Simulation summary

AlPdMg3 in Pmmn; rev-vdW-DF2; DOS within ~0.4 eV of E_F: 0.349 states/eV per atom
Al6P5Sb in P3m1, point defect Se_{P} (site 5 of 5), 1 of 15 replaced; DFT (PBEsol); DOS within ~0.4 eV of E_F: 0.119 states/eV per atom
HfZrVS6 in R3; r2SCAN+rVV10; net spin moment: 0.11 μB/atom
WMo7N4 in Pmm2, neutral Mo vacancy (site 4 of 7), 24-atom cell, from the pure elements; DFT (r2SCAN); defect formation energy: 1.14 eV
chalcopyrite ZnGeSb2, point defect Al_{Zn}, 1 of 8 replaced; DFT (r2SCAN); unit-cell parameter a: 6.153 Å; lattice constant c: 12.19 Å; average nearest-neighbor distance at the 4-coordinate dopant site: 2.689 Å; relative change in volume per atom: 1.341 %
GaIn7As5Sb3 in Pm, point defect Se_{As} (site 4 of 5), 1 of 10 replaced; DFT (r2SCAN) (remark: doubtful); b-axis length: 4.437 Å; lattice constant c: 17.68 Å
Fe2Sc3Mg(110) in P4/mmm, film 11.0 angstroms in thickness; DFT (r2SCAN); net spin moment: 0.48 μB/atom
Nb3HfCN2 in Imm2; MACE-MPA-0 (machine-learned potential) (remark: without LO-TO splitting); highest optical phonon frequency at Γ: 558 cm^-1
Mg3Y2Cu in P63/mmc; SevenNet-0 (machine-learned potential); Hill-averaged shear modulus G_H: 14.12 GPa; Young's modulus (Voigt–Reuss–Hill average): 38.44 GPa; C11: 62.99 GPa; C12: 39.36 GPa; C13: 35.84 GPa; C33: 67.11 GPa
TaSi2 in P3112, Ti substituting for Si, 1 in 18; SevenNet-l3i5 (machine-learned potential); energy of substitution: 0.44 eV
In3Pt2 in P-3m1; HSE12; DOS within ~0.4 eV of E_F: 0.195 states/eV per atom
CoPt2Cu4 in Immm, (100) surface, 6.7 Å film; EAM (force field); E_surf: 2.43 J/m^2